| crystal | system | functional | remark | result |
|---|---|---|---|---|
| AlN(0001) surface with 3/4 of the topmost Al atoms terminated by OH and the remaining 1/4 by H2O | Cl atom (bonded to Zr; accepting an H bond from O; one of 4 alike) of intact adsorbed ZrCl4, adsorbed at an areal density of 1.00/nm² | HSE06 ΔSCF on r2SCAN+rVV10 geometries | not checked against measurements; the slab has an unscreened polarization field; the surface is metastable, as it has a lower form; partly dissociated, with a bond stretched by over 18%; a bond of the surface opens | Cl 2p3/2 binding energy shift relative to Cl bonded to Zr in gas-phase ZrCl4 -3.30 eV |
| fluorinated monoclinic HfO2(-111), with 18.3 F per nm² | Cl atom (bonded to Ta, and to Hf of the surface) of intact adsorbed TaCl5, coverage 0.76 per nm² | HSE06 ΔSCF on r2SCAN+rVV10 geometries | not checked against measurements; the surface is metastable, as it has a lower form; partly dissociated, with a bond stretched by over 18%; a bond of the surface opens | Cl 2p3/2 CLS relative to gas-phase TaCl5 (Cl bonded to Ta, averaged over 5 atoms) 0.26 eV |
| uncovered (110) face of molybdenum | Cl atom (in Cl3OW; bonded to W) of reacted WOCl4 (split into Cl3OW (on Mo) and Cl (on Mo)), adsorbed at an areal density of 0.89/nm² | r2SCAN ΔSCF on r2SCAN+rVV10 geometries | not checked against measurements; other products may be lower | BE(Cl 2p3/2) + Φ(adsorbate-free surface) − BE(Cl 2p3/2, Cl bonded to W in WOCl4 gas) -2.82 eV; Cl 2p3/2 BE shift, initial-state part (adsorbate-free surface WF added, reference: Cl bonded to W in gas-phase WOCl4) -0.69 eV; Cl 2p3/2 BE shift due to final-state effects, referenced to Cl bound to W in WOCl4 vapor (WF of the adsorbate-free surface added to the BE) -2.13 eV |
| bare bixbyite In2O3(111) | Cl atom (in Cl3Si; bonded to Si; Cl-Si 2.01 Å; one of 2 alike) of reacted SiCl4 (split into Cl3Si (on O) and Cl (on In)), coverage 0.56 per nm² | PBEsol ΔSCF on r2SCAN+rVV10 geometries | not checked against measurements; other products may be lower | Cl 2p3/2 binding energy shift relative to Cl bonded to Si in gas-phase SiCl4 -1.04 eV |
| (101) surface of α-cristobalite SiO2 with NH2 at a coverage of 4.9 nm⁻² | Cl atom (in Cl5Si2; bonded to Si; one of 5 alike) of the adsorbed product of the step N-H* + Si2Cl6 → N-Si(SiCl3)Cl2* + HCl (SiCl3 = trichlorosilyl), adsorbed at an areal density of 0.61/nm² | HSE06 ΔSCF on r2SCAN+rVV10 geometries | not checked against measurements; one of several forms of this termination; the surface is metastable, as it has a lower form; the product may have lower forms | Cl 2p3/2 binding energy shift relative to Cl bonded to Si in gas-phase Si2Cl6 -1.54 eV |
| bare W(110) | Cl atom (in BCl2; bonded to B, and to W of the surface) of the adsorbed product of the step BCl3 → BCl2* + Cl*, coverage 0.88 per nm² | PBEsol ΔSCF on r2SCAN+rVV10 geometries | not checked against measurements; the product may have lower forms | BE(Cl 2p3/2) + Φ(adsorbate-free surface) − BE(Cl 2p3/2, Cl bonded to B in BCl3 gas) -2.69 eV |
| β-Si3N4(0001) (6.0 NH2/nm², 6.0 NH/nm²) | Cl atom (in a molecule with no bond to the surface; bonded to Cl; accepting an H bond from N) of intact adsorbed Cl2, adsorbed at an areal density of 0.67/nm² | r2SCAN ΔSCF on r2SCAN+rVV10 geometries | not checked against measurements; less sure, as electrons probably drifted into a level that the hole pulls down; a charge-transfer final state, so the main line may lie higher | Cl 2p3/2 binding energy shift relative to Cl bonded to Cl in gas-phase Cl2 -4.33 eV; core-hole relaxation part of ΔEB(Cl 2p3/2) w.r.t. Cl bound to a neighbouring Cl in gas-phase Cl2 -2.59 eV |